| compound | system | functional | remark | result |
|---|---|---|---|---|
| CH-covered Al-terminated θ-CuAl₂(001) | A = 1.46 nm² | optB88-vdW//rev-vdW-DF2 | not checked against measurements; the surface itself rearranges | average formation energy per adsorbate at a coverage of 2.7 nm⁻², relative to gas-phase CH₄ and H₂ 0.52 eV; average formation energy per adsorbate at a coverage of 5.5 nm⁻², relative to gas-phase CH₄ and H₂ 0.49 eV; average formation energy per adsorbate at a coverage of 6.2 nm⁻², relative to gas-phase CH₄ and H₂ 0.60 eV; average formation energy per adsorbate at a coverage of 6.8 nm⁻², relative to gas-phase CH₄ and H₂ 0.67 eV; average formation energy per adsorbate at a coverage of 8.2 nm⁻², relative to gas-phase CH₄ and H₂ 0.80 eV; average formation energy per adsorbate at a coverage of 8.9 nm⁻², relative to gas-phase CH₄ and H₂ 0.87 eV |
| an adlayer of CH3O on Ir(211) | 1.09 nm² cell | rev-vdW-DF2 | - | adlayer energy of formation normalized per adsorbate, 9.1 adsorbates per nm², reference gases CH₄, H₂O and H₂ 0.99 eV; adlayer energy of formation normalized per adsorbate, 11.0 adsorbates per nm², reference gases CH₄, H₂O and H₂ 1.34 eV |
| B adatom overlayer on Ni(111) | A = 0.85 nm² | RPBE//rev-vdW-DF2 | not checked against measurements; the surface itself rearranges; at best metastable in rev-vdW-DF2; may be far too high, as forms that rebuild the surface were set aside; the thin slab's top layer has slid | average formation energy per adsorbate at a coverage of 11.8 nm⁻², relative to gas-phase BH₃ and H₂ -1.06 eV; average formation energy per adsorbate at a coverage of 14.2 nm⁻², relative to gas-phase BH₃ and H₂ -1.01 eV |
| Al-terminated Al₃Ti(110) with an adlayer of CH₃CH(CH₂)CH₃ | A = 1.4 nm² | optB88-vdW//rev-vdW-DF2 | not checked against measurements; lies above a mixture of thinner and denser layers in rev-vdW-DF2 | average formation energy per adsorbate at a coverage of 1.4 nm⁻², relative to gas-phase CH₄ and H₂ 2.13 eV; average formation energy per adsorbate at a coverage of 2.1 nm⁻², relative to gas-phase CH₄ and H₂ 2.11 eV |
| Br adatom overlayer on Mo(321) | A = 1.11 nm² | optB88-vdW//rev-vdW-DF2 | a forced packing, past saturation | E_f per adsorbate at 12.6 nm⁻² (average, referenced to Br₂(g)) -1.58 eV |
| adsorbed layer of F atoms on Si-terminated C54-TiSi₂(111) | A = 1.36 nm² | RPBE//rev-vdW-DF2 | not checked against measurements; the surface itself rearranges; at best metastable in rev-vdW-DF2; lies above a mixture of thinner and denser layers in rev-vdW-DF2; may be far too high, as forms that rebuild the surface were set aside | E_f per adsorbate at 13.2 nm⁻² (average, referenced to F₂(g)) -3.55 eV |
| adsorbed Cp layer on the Si-terminated Mo₃Si(110) surface | A = 1.35 nm² | r²SCAN+rVV10//rev-vdW-DF2 | not checked against measurements | average formation energy per adsorbate at a coverage of 5.2 nm⁻², relative to gas-phase CH₄ and H₂ 6.64 eV; average formation energy per adsorbate at a coverage of 5.9 nm⁻², relative to gas-phase CH₄ and H₂ 6.83 eV |
| CHC/IrSi(011), Si-terminated (axes b < a < c) | A = 1.57 nm² | optB88-vdW//rev-vdW-DF2 | not checked against measurements; the surface itself rearranges; a forced packing, past saturation | average formation energy per adsorbate at a coverage of 12.7 nm⁻², relative to gas-phase CH₄ and H₂ 4.16 eV |
| Si-terminated TaSi₂(101̄2) with an adlayer of NH₂ | A = 1.53 nm² | optB88-vdW//rev-vdW-DF2 | not checked against measurements; the surface itself rearranges | average formation energy per adsorbate at a coverage of 5.9 nm⁻², relative to gas-phase NH₃ and H₂ -0.92 eV; average formation energy per adsorbate at a coverage of 7.9 nm⁻², relative to gas-phase NH₃ and H₂ -0.88 eV; average formation energy per adsorbate at a coverage of 9.8 nm⁻², relative to gas-phase NH₃ and H₂ -0.71 eV; average formation energy per adsorbate at a coverage of 11.8 nm⁻², relative to gas-phase NH₃ and H₂ -0.59 eV; average formation energy per adsorbate at a coverage of 15.7 nm⁻², relative to gas-phase NH₃ and H₂ -0.37 eV |
| an adlayer of C2H5 on Al-terminated RuAl(100) | 1.07 nm² cell | RPBE//rev-vdW-DF2 | not checked against measurements | average formation energy per adsorbate at a coverage of 0.9 nm⁻², relative to gas-phase CH₄ and H₂ 1.27 eV; average formation energy per adsorbate at a coverage of 2.8 nm⁻², relative to gas-phase CH₄ and H₂ 1.33 eV; average formation energy per adsorbate at a coverage of 3.7 nm⁻², relative to gas-phase CH₄ and H₂ 1.36 eV; average formation energy per adsorbate at a coverage of 4.7 nm⁻², relative to gas-phase CH₄ and H₂ 1.47 eV; average formation energy per adsorbate at a coverage of 5.6 nm⁻², relative to gas-phase CH₄ and H₂ 1.60 eV; average formation energy per adsorbate at a coverage of 6.5 nm⁻², relative to gas-phase CH₄ and H₂ 1.81 eV |
| Al adatom overlayer on Rh(211) | A = 1.07 nm² | r²SCAN+rVV10//rev-vdW-DF2 | not checked against measurements; the slab's lower magnetic state isn't used | mean formation energy per adsorbate at 16.9 per nm², against Al(s) -1.24 eV |
| C adatom overlayer on Ru(101̄5) | A = 1.35 nm² | rev-vdW-DF2 | the surface itself rearranges | average formation energy per adsorbate at a coverage of 8.9 nm⁻², relative to gas-phase CH₄ and H₂ 1.32 eV; average formation energy per adsorbate at a coverage of 12.6 nm⁻², relative to gas-phase CH₄ and H₂ 1.49 eV; average formation energy per adsorbate at a coverage of 13.3 nm⁻², relative to gas-phase CH₄ and H₂ 1.59 eV |